Calculated properties

crystal, symmetry, case, method, remark, substitution energy E_sub [eV]
tetragonal TiAuIn2, P4/mmm, "substitutional Pb impurity at the In site (PbIn), 1 out of 16", DFT (PBEsol), -, 0.67
monoclinic Mg2AuGa2, C2/m, "substitutional Ag impurity at the Mg site (AgMg) (9-fold site), 1 out of 12", rev-vdW-DF2, doubtful: it includes the strain energy of another functional's geometry, 0.83
rhombohedral In6GaP3As4, R3m, "substitutional Si impurity at the As site (SiAs) (site 4 of 4), 1 out of 16", r2SCAN+rVV10, doubtful: it includes the strain energy of another functional's geometry, 1.71
orthorhombic Rb2PdN2O4Cl2, Cmce, "substitutional S impurity at the O site (SO), 1 out of 16", MACE-MPA-0 (machine-learned potential), doubtful: it relaxed to a cell whose proportions differ from the given one's by over 8%, 2.40